Computed values

r2SCAN gives fluorine incorporated in place of oxygen in the amorphous InGaZnO4 network (O site with initial bond lengths O–In = 2.06, 2.21, 2.24 Å and O–Zn = 2.16 Å) (remark: a learned potential made the glass; not checked against measurements; one site in one model) a reaction energy Er for occupying the vacant O site from ½F2 (charge state going from 0 to +1, electron chemical potential at the CBM, negative if downhill) of -4.57 eV and a reaction energy Er for occupying the vacant O site from ½F2 (charge state going from +2 to +1, electron chemical potential at the CBM, negative if downhill) of -5.03 eV.
r2SCAN gives substitutional N on the O site in amorphous In-Ga-O (In:Ga = 3:1) (avg. over sites) (remark: a learned potential made the glass; not checked against measurements, and a related check on crystals missed) a reaction energy Er for occupying the vacant O site from ½N2 (charge state going from +2 to -1, electron chemical potential at the CBM, negative if downhill) of 1.54 eV.
r2SCAN predicts that F on O's site in amorphous In-Ga-Zn oxide (In:Ga:Zn = 2:3:1) (at an O site originally bonded to Ga at 1.86 Å, Ga at 2.06 Å, In at 2.20 Å, In at 2.23 Å) (remark: a learned potential made the glass; not checked against measurements; one site in one model) has a reaction energy Er for occupying the vacant O site from ½F2 (charge state going from 0 to +1, electron chemical potential at the CBM, negative if downhill) of -4.46 eV and a reaction energy Er for occupying the vacant O site from ½F2 (charge state going from +2 to +1, electron chemical potential at the CBM, negative if downhill) of -4.27 eV.
HSE06 (relaxed in HSE06) predicts that a substitutional nitrogen impurity (N_O) in amorphous In-Ga-Zn-O of composition In:Ga:Zn = 2:1:3 (site: O, original bonds: O–Zn 1.88 Å, O–Zn 1.92 Å, O–In 2.04 Å) (remark: a learned potential made the glass; not checked against measurements, and a related check on crystals missed; one site in one model) has a reaction energy Er for occupying the vacant O site from ½N2 (charge state going from 0 to -1, electron chemical potential at the CBM, negative if downhill) of 1.21 eV and a reaction energy Er for occupying the vacant O site from ½N2 (charge state going from +2 to -1, electron chemical potential at the CBM, negative if downhill) of 0.92 eV.
DD-PBE0 predicts that a substitutional chlorine impurity (Cl_O) in amorphous In-Ga-Zn-O of composition In:Ga:Zn = 1:3:6 (avg. over sites) (remark: a learned potential made the glass; not checked against measurements) has a reaction energy Er for occupying the vacant O site from ½Cl2 (charge state going from 0 to +1, electron chemical potential at the CBM, negative if downhill) of -1.35 eV and a reaction energy Er for occupying the vacant O site from ½Cl2 (charge state going from +2 to +1, electron chemical potential at the CBM, negative if downhill) of -2.77 eV.
r2SCAN predicts that nitrogen incorporated in place of oxygen in the amorphous Ga2O3 network (in place of an O atom that had three Ga nearest neighbors at 1.83, 1.93 and 1.95 Å) (remark: a learned potential made the glass; not checked against measurements, and a related check on crystals missed; one site in one model) has a reaction energy Er for occupying the vacant O site from ½N2 (charge state going from 0 to -1, electron chemical potential at the CBM, negative if downhill) of -1.34 eV and a reaction energy Er for occupying the vacant O site from ½N2 (charge state going from +2 to -1, electron chemical potential at the CBM, negative if downhill) of -1.88 eV.
r2SCAN predicts that substitutional N on the O site in amorphous In-Zn-O (In:Zn = 5:1) (site: O, original bonds: O–Zn 1.87 Å, O–Zn 1.91 Å, O–In 2.03 Å) (remark: a learned potential made the glass; not checked against measurements, and a related check on crystals missed; one site in one model; in a larger cell the conduction band may take its electrons) has a reaction energy Er for occupying the vacant O site from ½N2 (charge state going from 0 to -1, electron chemical potential at the CBM, negative if downhill) of 1.78 eV and a reaction energy Er for occupying the vacant O site from ½N2 (charge state going from +2 to -1, electron chemical potential at the CBM, negative if downhill) of 2.43 eV.
HISS gives N on O's site in amorphous Ga-Zn oxide (Ga:Zn = 2:1) (at an O site originally bonded to Ga at 1.87 Å, Ga at 1.90 Å, Ga at 1.94 Å) (remark: a learned potential made the glass; not checked against measurements, and a related check on crystals missed; one site in one model) a reaction energy Er for occupying the vacant O site from ½N2 (charge state going from 0 to -1, electron chemical potential at the CBM, negative if downhill) of -2.21 eV and a reaction energy Er for occupying the vacant O site from ½N2 (charge state going from +2 to -1, electron chemical potential at the CBM, negative if downhill) of -4.25 eV.
HSE06 gives a substitutional chlorine impurity (Cl_O) in amorphous In-Ga-Zn-O of composition In:Ga:Zn = 3:1:1 (O site, originally CN = 4 with r(O–In) = 2.10, 2.18, 2.23, 2.40 Å) (remark: a learned potential made the glass; not checked against measurements; one site in one model) a reaction energy Er for occupying the vacant O site from ½Cl2 (charge state going from 0 to +1, electron chemical potential at the CBM, negative if downhill) of -2.57 eV and a reaction energy Er for occupying the vacant O site from ½Cl2 (charge state going from +2 to +1, electron chemical potential at the CBM, negative if downhill) of -2.11 eV.
HSE06 (relaxed in HSE06) predicts that substitutional N on the O site in amorphous Ga-Zn-O (Ga:Zn = 1:5) (site: O, original bonds: O–Ga 1.82 Å, O–Ga 1.84 Å, O–Zn 1.98 Å) (remark: a learned potential made the glass; not checked against measurements, and a related check on crystals missed; one site in one model) has a reaction energy Er for occupying the vacant O site from ½N2 (charge state going from 0 to -1, electron chemical potential at the CBM, negative if downhill) of -0.42 eV and a reaction energy Er for occupying the vacant O site from ½N2 (charge state going from +2 to -1, electron chemical potential at the CBM, negative if downhill) of -0.72 eV.
DD-PBE0 predicts that a substitutional chlorine impurity (Cl_O) in amorphous In-Ga-Zn-O of composition In:Ga:Zn = 5:1:3 (on O site, pre-defect bond distances 1.88 Å to Ga and 2.16/2.18/2.23 Å to In) (remark: a learned potential made the glass; not checked against measurements; one site in one model) has a reaction energy Er for occupying the vacant O site from ½Cl2 (charge state going from 0 to +1, electron chemical potential at the CBM, negative if downhill) of -0.40 eV and a reaction energy Er for occupying the vacant O site from ½Cl2 (charge state going from +2 to +1, electron chemical potential at the CBM, negative if downhill) of -0.20 eV.
HSE06 predicts that Cl on O's site in amorphous In2O3 (at an O site originally bonded to In at 2.12 Å, In at 2.15 Å, In at 2.17 Å, In at 2.47 Å) (remark: a learned potential made the glass; not checked against measurements; one site in one model) has a reaction energy Er for occupying the vacant O site from ½Cl2 (charge state going from 0 to +1, electron chemical potential at the CBM, negative if downhill) of -2.05 eV and a reaction energy Er for occupying the vacant O site from ½Cl2 (charge state going from +2 to +1, electron chemical potential at the CBM, negative if downhill) of -1.27 eV.
HSE06 gives substitutional F on the O site in amorphous In-Zn-O (In:Zn = 1:5) (O site, originally CN = 4 with r(O–Zn) = 1.95, 1.96, 1.96, 2.01 Å) (remark: a learned potential made the glass; not checked against measurements; one site in one model) a reaction energy Er for occupying the vacant O site from ½F2 (charge state going from 0 to +1, electron chemical potential at the CBM, negative if downhill) of -4.47 eV and a reaction energy Er for occupying the vacant O site from ½F2 (charge state going from +2 to +1, electron chemical potential at the CBM, negative if downhill) of -3.78 eV.
DD-PBE0 predicts that F on O's site in amorphous In-Ga oxide (In:Ga = 1:1) (at an O site originally bonded to Ga at 1.83 Å, In at 2.11 Å, In at 2.16 Å) (remark: a learned potential made the glass; not checked against measurements; one site in one model) has a reaction energy Er for occupying the vacant O site from ½F2 (charge state going from 0 to +1, electron chemical potential at the CBM, negative if downhill) of -4.11 eV and a reaction energy Er for occupying the vacant O site from ½F2 (charge state going from +2 to +1, electron chemical potential at the CBM, negative if downhill) of -5.71 eV.
HISS predicts that substitutional N on the O site in amorphous In-Ga-O (In:Ga = 1:2) (O site, defect-free cell: d(O–Ga) = 1.85, 2.21 Å, d(O–In) = 2.12, 2.19 Å) (remark: a learned potential made the glass; not checked against measurements, and a related check on crystals missed; one site in one model) has a reaction energy Er for occupying the vacant O site from ½N2 (charge state going from 0 to -1, electron chemical potential at the CBM, negative if downhill) of -1.73 eV and a reaction energy Er for occupying the vacant O site from ½N2 (charge state going from +2 to -1, electron chemical potential at the CBM, negative if downhill) of -3.34 eV.
DD-PBE0 predicts that a substitutional fluorine impurity (F_O) in amorphous In-Ga-Zn-O of composition In:Ga:Zn = 5:1:6 (site: O, original bonds: O–Zn 1.90 Å, O–Zn 1.93 Å, O–In 2.09 Å) (remark: a learned potential made the glass; not checked against measurements; one site in one model; includes a lasting rearrangement of the glass) has a reaction energy Er for occupying the vacant O site from ½F2 (charge state going from 0 to +1, electron chemical potential at the CBM, negative if downhill) of -4.32 eV and a reaction energy Er for occupying the vacant O site from ½F2 (charge state going from +2 to +1, electron chemical potential at the CBM, negative if downhill) of -4.64 eV.